According to PBEsol, LuMgNO [No. 51] has a compression modulus of 131 GPa. At the PBEsol level, GaAlSSe2 [Cc] shows a compression modulus of 32 GPa. According to r2SCAN, sodium lanthanum titanate [No. 146] has a compression modulus of 153 GPa. According to PET-MAD-S 1.6 (machine-learned potential), potassium magnesium zirconium sulfide (K$_2$MgZrS$_4$) [No. 10] has a compression modulus of 51 GPa. At the PBEsol level, rock-salt GaN [Fm-3m] shows a compression modulus of 231 GPa. Experimentally, it has a bulk modulus of 208 GPa (NaCl type, bulk material, high-pressure phase, high-pressure X-ray diffraction). At the PET-MAD-S 1.6 (machine-learned potential) level, SnSi$_4$GeC$_4$ [No. 8] shows a compression modulus of 163 GPa. According to PBEsol, Mg$_2$NiZn$_3$ intermetallic [No. 166] has a compression modulus of 93 GPa. According to PBEsol, Zr$_6$C$_3$N$_2$ [No. 12] has a compression modulus of 209 GPa. According to PET-OMAD-S (machine-learned potential), ZrNi2Si2 [I4/mmm] has a compression modulus of 167 GPa. According to PET-OMAD-S (machine-learned potential), copper indium aluminum sulfide (Cu$_2$InAlS$_4$) [No. 121] has a compression modulus of 80 GPa. According to PET-OMat-S (machine-learned potential), Ga$_2$HgS$_2$Se$_2$ [No. 5] has a compression modulus of 34 GPa. At the PBEsol level, Hg$_2$SiSeS$_3$ [No. 1] shows a compression modulus of 36 GPa. According to PET-OMat-S (machine-learned potential), Ni3Sn2Pb [R32] has a compression modulus of 100 GPa. According to MACE-MPA-0 (machine-learned potential), HfPtZn$_2$ intermetallic [No. 225] has a compression modulus of 140 GPa. According to HSE06, Ba2CuAl7 [P-4m2] has a compression modulus of 55 GPa. At the PBEsol level, Ca$_2$PI [No. 164] shows a compression modulus of 34 GPa. According to PBEsol, PtCu2Al4 [Cmmm] has a compression modulus of 138 GPa. At the PET-OMat-S (machine-learned potential) level, strontium calcium platinum germanide (SrCaPt$_2$Ge$_6$) [No. 38] shows a compression modulus of 77 GPa. At the PBEsol level, VBa$_2$S$_2$Se$_2$ [No. 139] shows a compression modulus of 60 GPa. According to HSE06, Sc3S4 [I4/mmm] has a compression modulus of 89 GPa. At the PET-OMat-S (machine-learned potential) level, ScNi$_2$Al intermetallic [No. 123] shows a compression modulus of 125 GPa. At the HSE06 level, SrPtSn2Si [I4mm] shows a compression modulus of 79 GPa. At the MACE-MPA-0 (machine-learned potential) level, TlHg$_2$LiTe$_2$Se$_2$ [No. 5] shows a compression modulus of 28 GPa. According to PET-OMAD-S (machine-learned potential), Ga$_2$InB$_2$P$_5$ [No. 160] has a compression modulus of 94 GPa. At the PBEsol level, Co$_4$As$_2$P$_2$SeS$_3$ [No. 1] shows a compression modulus of 164 GPa. At the PBEsol level, BaCdAl2Si [Imm2] shows a compression modulus of 59 GPa. At the PBEsol level, KYNa$_2$I$_5$Br [No. 1] shows a compression modulus of 9 GPa. At the PBEsol level, Pd2Cd5Ag [Cmmm] shows a compression modulus of 110 GPa. According to HISS, RbKLiBi intermetallic [No. 11] has a compression modulus of 13 GPa. At the PET-OMat-S (machine-learned potential) level, cesium rubidium zinc selenide (CsRbZnSe) [No. 216] shows a compression modulus of 13 GPa. At the r2SCAN level, In$_3$Ag$_3$Te$_5$Se [No. 8] shows a compression modulus of 55 GPa. According to SevenNet-0 (machine-learned potential), NiYSe [Amm2] has a compression modulus of 129 GPa.